Computed values

Calculations on the baddeleyite-structured HfO2(−111)/Ru(0001) interface with r2SCAN+rVV10 with HSE06 band edges yield an electron injection barrier of 2.29 eV.

With r²SCAN, we obtain for substitutional Sb on the N site at the Pt(311)/GaN(10-10) interface (2.02×10¹⁴ per cm²) (remark: a nearly equal site gives another shift; a lone dopant may differ; an idealized interface; this method failed its lab check on Si and Ge) an n-type Schottky barrier height of 0.54 eV and a hole Schottky barrier height of 1.82 eV.

Calculations on the Ta3Au/F-terminated diamond(100) interface with r2SCAN with HSE06 band edges (remark: this method failed its lab check) yield an electron injection barrier of 0.87 eV and a hole injection barrier of 4.43 eV.

Calculations on the Ru/AlGaSb2(110) interface with r2SCAN with HSE06 band edges (remark: this method failed a lab check: a barrier's change between two contacts on one III–V crystal; this method failed a lab check: a barrier's change between two nitrides or other such compounds on Si or Ge) yield an electron injection barrier of 0.40 eV and a hole injection barrier of 0.45 eV.

With r2SCAN with HSE06 band edges, we obtain for the ScPd2Ga/BAs(110) interface (remark: this method failed its lab check) an electron injection barrier of 1.46 eV and a hole injection barrier of 0.30 eV.

Calculations on an a-Hf0.8Al0.2O1.9 gate dielectric on 3C-SiC with r2SCAN with hybrid band edges (remark: a learned potential made the glass; this method failed its lab check) yield a conduction band step from 3C-SiC to Hf0.8Al0.2O1.9 of 2.66 eV and a valence band step from Hf0.8Al0.2O1.9 to 3C-SiC of 1.508 eV.

With r2SCAN with HSE06 band edges, we obtain for the WSi2/Si(111) interface, with segregated Te (remark: this method failed its lab check) an electron injection barrier of 0.42 eV and a hole injection barrier of 0.70 eV.

Calculations on the GdSi2/InP(100) interface with r2SCAN with HSE06 band edges (remark: this method failed its lab check; 4f levels left out) yield an electron injection barrier of 0.25 eV and a hole injection barrier of 1.08 eV.